{"formula": "Fe₃Si", "sg": "#225", "case": "uniaxial strain ε = +2.4% along [001]", "measured": "unstrained Fe3Si (D0_3, Fm-3m): density 7.25 g/cm³ (from lattice parameters)", "xc": "PBEsol", "ρ_calc [g cm⁻³]": 7.643, "mean NN distance [Å]": 2.399, "shortest Fe nearest-neighbour distance [Å]": 2.399, "maximum distance from Fe to its first-shell neighbors [Å]": 2.399, "mean strain normal to the load axis [%]": -0.879}
{"formula": "KCdCO₃H", "sg": "#187", "xc": "r²SCAN", "ρ_calc [g cm⁻³]": 3.772, "mean NN distance [Å]": 1.661, "cell length a [Å]": 5.293, "cell length c [Å]": 3.857, "average distance from the H site to its 2 nearest neighbors [Å]": 1.929}
{"formula": "YGa₂Sb", "sg": "#123", "xc": "PBEsol", "ρ_calc [g cm⁻³]": 6.850, "mean NN distance [Å]": 3.087, "cell length a [Å]": 4.456, "cell length c [Å]": 4.274, "average distance from the Y site to its 12 nearest neighbors [Å]": 3.108}
{"formula": "HfReSe3Te", "sg": "P3m1", "xc": "rVV10", "ρ_calc [g cm⁻³]": 8.087, "mean NN distance [Å]": 2.662, "cell length a [Å]": 3.738, "cell length c [Å]": 12.38, "average distance from the Re site to its 6 nearest neighbors [Å]": 2.664}
{"formula": "Ba₂LaNbO₆", "sg": "#12", "xc": "PBEsol", "ρ_calc [g cm⁻³]": 6.332, "mean NN distance [Å]": 2.168, "cell length a [Å]": 10.43, "b [Å]": 6.037, "cell length c [Å]": 6.130, "lattice parameter β (conventional cell) [degrees]": 125.0}
{"formula": "Sr₂NiAu", "sg": "#194", "xc": "r²SCAN", "ρ_calc [g cm⁻³]": 5.516, "mean NN distance [Å]": 2.868, "cell length a [Å]": 4.378, "average distance from the Au site to its 3 nearest neighbors [Å]": 2.528}
{"formula": "PtPdSi₂", "sg": "#123", "xc": "PBEsol", "ρ_calc [g cm⁻³]": 10.62, "mean NN distance [Å]": 2.629, "cell length a [Å]": 4.261, "cell length c [Å]": 3.082, "minimum nearest-neighbour distance for Pt [Å]": 2.629}
{"formula": "Cd₄S₂SeTe", "sg": "#121", "xc": "HSE06", "ρ_calc [g cm⁻³]": 5.225, "mean NN distance [Å]": 2.608, "cell length a [Å]": 6.123, "cell length c [Å]": 24.43}
{"formula": "CoMn", "sg": "#123", "xc": "PBEsol", "ρ_calc [g cm⁻³]": 9.232, "mean NN distance [Å]": 2.431, "cell length a [Å]": 2.431, "cell length c [Å]": 3.467, "average distance from the Co site to its 12 nearest neighbors [Å]": 2.438}
{"formula": "NiGeOS", "sg": "#129", "xc": "r2SCAN+rVV10", "ρ_calc [g cm⁻³]": 4.353, "mean NN distance [Å]": 2.097, "cell length a [Å]": 3.342, "cell length c [Å]": 12.25, "average distance from the Ni site to its first coordination shell [Å]": 2.191}
{"formula": "Sc₂CI₂", "sg": "#166", "case": "initialized in the R3̄m phase", "xc": "HSE06+D3", "ρ_calc [g cm⁻³]": 5.062, "mean NN distance [Å]": 2.613, "cell length a [Å]": 3.633, "cell length c [Å]": 30.63, "minimum nearest-neighbour distance for Sc [Å]": 2.405}
{"formula": "PbZnSbF", "sg": "#129", "xc": "PBEsol", "ρ_calc [g cm⁻³]": 8.109, "mean NN distance [Å]": 2.639, "cell length a [Å]": 4.168, "cell length c [Å]": 9.745, "average distance from the Pb site to its 4 nearest neighbors [Å]": 2.546}
{"formula": "Ni2In", "sg": "Cmcm", "xc": "r²SCAN", "ρ_calc [g cm⁻³]": 9.498, "mean NN distance [Å]": 2.551, "cell length a [Å]": 3.569, "b [Å]": 11.59, "cell length c [Å]": 3.927, "minimum nearest-neighbour distance for Ni [Å]": 2.549}
{"formula": "C₄H₈N₂S₄", "sg": "#12", "xc": "r2SCAN+D3(BJ)", "ρ_calc [g cm⁻³]": 1.426, "mean NN distance [Å]": 1.242, "cell length a [Å]": 9.960, "b [Å]": 12.37, "cell length c [Å]": 4.131, "lattice parameter β (conventional cell) [degrees]": 103.6}
{"formula": "Pt2Ni3", "sg": "Immm", "xc": "PBEsol", "ρ_calc [g cm⁻³]": 15.19, "mean NN distance [Å]": 2.544, "cell length a [Å]": 2.656, "b [Å]": 3.560, "cell length c [Å]": 13.09, "average distance from the Pt site to its 12 nearest neighbors [Å]": 2.605}
{"formula": "La₂CoGa₁₀", "sg": "#139", "xc": "r²SCAN", "ρ_calc [g cm⁻³]": 7.009, "mean NN distance [Å]": 2.597, "cell length a [Å]": 4.294, "cell length c [Å]": 26.57, "average distance from the Co site to its 8 nearest neighbors [Å]": 2.487}